W substituting for Si at the Σ9 (221)[1-10] symmetric tilt grain boundary of fluorite CoSi2, segregant areal density 0.79 nm^-2
functional: DFT (r2SCAN)
remark: not checked against measurements
energy of segregation from the same kind of site in bulk CoSi2 to the most stable site (negative if bound): -0.86 eV